Computed values

With HSE06 on r²SCAN+rVV10 geometries, we obtain for rock salt Al0.75Sc0.25N with Zn on 2.08% of the cation sites and Hf on 2.08% of the cation sites (stress-free, one quasi-random Al34Sc12HfZnN48 cell) (remark: not checked against measurements) a ΔE_VBM with respect to the wurtzite phase (aligned at anion sites) of 0.88 eV and a conduction band minimum relative to that of the wurtzite phase, anion-aligned of -0.94 eV.
Calculations on Zn/Ge co-doped rocksalt AlN with 12.5% Zn and 12.5% Ge on the cation sites (zero external stress, random alloy modelled by one Al36Zn6Ge6N48 SQS) with HSE06 on r²SCAN+rVV10 geometries (remark: not checked against measurements) yield a ΔE_VBM with respect to the wurtzite phase (aligned at anion sites) of 0.19 eV and a conduction band minimum relative to that of the wurtzite phase, anion-aligned of 0.02 eV.
Calculations on zinc-doped zinc blende BeO, 41.7 at.% on the cation sublattice (zero external stress, random alloy modelled by one Be28Zn20O48 SQS) with HSE06 on r²SCAN+rVV10 geometries (remark: not checked against measurements) yield a ΔE_VBM with respect to the wurtzite phase (aligned at anion sites) of 0.01 eV and a conduction band minimum relative to that of the wurtzite phase, anion-aligned of -0.14 eV.